DFT results

- HF-modified a-InGaZnO4 (7.7 HF per nm² added to the bare surface), recoil ejection of H2O from the surface, kick along the outward normal to the group H2O as a whole, which has 1 O-Zn bond to the surface and whose O lies 0.65 Å below the highest atom, 1.16 nm² cell at 0 K, one trajectory after a recoil of 1.765 eV: r2SCAN molecular dynamics (remark: may be off, as the trajectory didn't conserve energy well; a learned potential made the glass) sum of the sphere-projected local magnetic moments on the H2O at 13.3 fs 0.00 Bohr magnetons, sum of the sphere-projected local magnetic moments on the H2O at 26.8 fs 0.00 Bohr magnetons, sum of the sphere-projected local magnetic moments on the H2O at 44.8 fs 0.00 Bohr magnetons, sum of the sphere-projected local magnetic moments on the H2O at 64.3 fs 0.00 Bohr magnetons, sum of the sphere-projected local magnetic moments on the H2O at 85.3 fs 0.00 Bohr magnetons, sum of the sphere-projected local magnetic moments on the H2O at 109.3 fs 0.00 Bohr magnetons
- ordered Hf0.5Zr0.5O2 (Pc), C incorporated on the O sublattice paired with La incorporated on the Zr sublattice, polar orthorhombic phase, Hf and Zr in alternate (001) planes, charge 0, spin 1/2, on the O site with 1 Hf and 2 Zr at a mean 2.11 Å, about C1 symmetry, nucleus: Hf with 6 O at 1.99 to 2.28 Å and 1 C at 2.16 Å, 2.16 Å from the atom with the most spin: DD-PBE0 on HSE06 geometries ∫(ρ↑ − ρ↓) dV over the atom's Voronoi cell -0.003 electrons
- dangling bond on an O atom bonded to three Hf, near the interface between amorphous HfO2 and 1L MoS2, 1.4 Å into the amorphous HfO2 from interface 2, total charge +1, reaction: O-H + H on an anion → bare O + H2: r2SCAN+rVV10 (remark: one path at one site in one model; more than one step, with one saddle converged; only H's modes are counted; not checked against measurements) zero-point energy correction to the forward activation energy, with hydrogen -0.204 eV, ZPE correction to the forward barrier (D) -0.144 eV, zero-point energy correction to the reverse barrier for hydrogen -0.046 eV, ΔZPE of the reverse barrier with deuterium -0.032 eV, ZPE correction to the reaction energy (H) -0.158 eV, ZPE correction to the reaction energy (D) -0.112 eV
- amorphous In-Zn-O with In:Zn = 1:3, Zn atom (bonded to 4 O at 1.90 to 2.03 Å) (the 4th highest in coupling of 4 such), defect-free, quenched sample 5: LAK on r2SCAN geometries (remark: such values missed their lab check; a learned potential made the glass) ⁶⁷Zn quadrupolar coupling constant C_Q -22.9 MHz
- reaction WH2Cp2* + O* → WH2(cyclo[CCHCHCHCH])(Cp)* + OH* on W(110): harmonic transition-state theory on optB88-vdW//rev-vdW-DF2 (remark: the same calculation in rev-vdW-DF2 missed its lab check on barriers; an adsorbate's ring lies on the surface, and has nearly left its metal) log10 of the forward rate constant in s⁻¹ at 200 °C, per site at unit coverages -2.8, log10 of the forward rate constant in s⁻¹ at 300 °C, per site at unit coverages 0.0, log10 of the forward rate constant in s⁻¹ at 400 °C, per site at unit coverages 1.9, log10(k_rev/s⁻¹) at 300 °C, per site at unit coverages 4.0
- interstitial O in amorphous In-Ga-Zn oxide (In:Ga:Zn = 2:1:2), at a site where it rests at charge 0 as a peroxide ion, with O bonded to Ga at 1.88 Å, In at 2.24 Å, and O bonded to In at 2.19 Å, In at 2.24 Å: DD-PBE0 (remark: a learned potential made the glass; not checked against measurements, and a related check on crystals missed; one site in one model; includes a lasting rearrangement of the glass) E_CBM - E(0/2-) 1.17 eV, E(0/2-) - E_VBM 1.93 eV
- cubic diamond (C), As at a substitutional site paired with Be at a substitutional site, in its lowest form at each charge: HSE06 defect relaxation volume for q = 0 12.7 Å³, dE_f/dε for biaxial strain in the (001) plane, tension positive, q = 0 -655 meV/%, dE_f/dε for uniaxial stress ∥ [110] (ε > 0 in tension, q = 0, min. over orientations) -399 meV/%, rate of change of the formation energy with uniaxial-stress tensile strain along [110], q = 0, highest value over orientations -250 meV/%
- a shorted capacitor of polar (Pca21) HfO2 (111) between Ru(0001) electrodes, 6 cation planes thick, hcp Ru strained to fit the film, abrupt single-domain model, polarization counted from cubic fluorite, with 1/2 O added for each outermost cation at its top interface, polarized toward the top interface, at the interface that the polarization points away from: r2SCAN+rVV10 (remark: not checked against measurements) areal density of contacts between oxygen in the film and ruthenium in the electrode 11.1 per nm², minimum distance between O in the film and Ru in the electrode 1.98 Å, mean contact distance d(O_film–Ru_electrode) 2.20 Å, areal density of contacts between hafnium in the film and ruthenium in the electrode 33.4 per nm², minimum distance between Hf in the film and Ru in the electrode 2.99 Å, mean contact distance d(Hf_film–Ru_electrode) 3.45 Å